| formula | space group | method | remark | mixing enthalpy with respect to P-3m1 CdAt2 and P-3m1 ZnAt2 [meV/atom] |
|---|---|---|---|---|
| Zn3CdAt8 | P-3m1 | HISS+SOC | doubtful: it includes the strain energy of another functional's geometry | 4.274 |